Calculated properties

Task: estimate the ωB97X-D3(BJ) result for gaseous TaCl3(NEtMe)⁻ (singlet, anion of: trichloro(ethylmethylamido)tantalum) (remark: a ground state's spin is unsure).
Answer: maximum bond angle θ(Cl-Ta-N) 143 degrees

Task: estimate the B3LYP-D4/C-PCM with no outer waters result for [Au(S2O3)(H2O)]⁻(aq) (linear, singlet, ligand bound by 1 S; ligand, in any protonation state: thiosulfate).
Answer: distance between gold and the coordinating sulfur of the ligand 2.272 Å and Au–Ow bond distance 2.154 Å

Task: estimate the r²SCAN result for substitutional Cl at the O site in amorphous InGaZnO4 (charge +1, as a chloride ion, with Cl bonded to Zn at 2.39 Å, In at 2.53 Å) (remark: a learned potential made the glass).
Answer: highest local vibrational mode frequency of the defect (harmonic, frozen host) 276 cm⁻¹ and atoms-in-molecules (AIM) charge on that chlorine atom -0.67 e

Task: estimate the PBE0-D3(BJ) result for the gas-phase reaction PbH4 → PbH2 + H2 (remark: not checked against measurements).
Answer: reaction enthalpy change, ΔH_rxn (298 K) -10.6 kJ/mol and reaction entropy at 298 K and 1 bar 130 J/(mol K)

Q: What does GGA-PBEsol give for the 4-formula-unit SrTiO3 perovskite supercell with 1 Zr substituted for Ti (P1 phase, (110) film, biaxial strain of +2%, a ≤ b in pseudocubic notation) (remark: not checked against measurements; for one orientation of the dopants; the cell is polar, so this may be a frozen ferroelectric's response; omits the quantum motion that keeps real SrTiO3 non-polar; includes local shifts around the defects)?
A: The point-charge polarization with formal ionic charges is 18.2 μC cm⁻².

Q: What does r2SCAN+rVV10 give for initially bare α-quartz SiO2(0001), closed by siloxane bridges, after adsorbing 1.4 HBr per nm² (1.44 nm² cell) (remark: a rebuilt layer, which a real surface needn't reach)?
A: The mean net atomic charge (Bader) before modification, surface O that gains 1 added H neighbours is -1.68 e, the Q_Bader (mean, after modification) of surface O bonded to 1 added H is -1.49 e, the mean O–Si back-bond length before modification, for back bonds that stay intact, surface O bonded to 1 of the added H is 1.623 Å and the average backbond length to Si after the modification for surface O bound to 1 of the added H (intact backbonds only) is 1.601 Å.

Q: What does DLPNO-CCSD(T)/CBS//B3LYP-D4 plus ωB97M-V/SMD solvation give for the wet-etch reaction in which HF in water breaks the Si-Si bond of silicon modeled as a SiH2(OH)-SiH3 cluster (plus 3 explicit H2O, etchant conc. 1 M, proceeding associatively) (remark: this method missed its lab check)?
A: The ΔG(separated reactants → reactant complex) at 25 °C is 23.8 kJ/mol, the free energy of intermediate 1 (adduct) at 25 °C with respect to the separated reactants is 71.9 kJ/mol, the G(TS2) − G(separated reactants) for the Si–Si bond-breaking step at 25 °C is 94.9 kJ/mol, the ΔG(separated reactants → Int2) at 25 °C, with the bond cleaved and a new substituent on the central atom is 82.2 kJ/mol and the ΔG(separated reactants → product complex) at 25 °C is -102.1 kJ/mol.

Task: estimate the PBE0-D3(BJ)//ωB97X-D3(BJ) result for the gas-phase dissociative electron attachment e⁻ + InEt → In + C2H5⁻ (remark: not checked against measurements).
Answer: reaction threshold energy from thermochemistry at 0 K 2.24 eV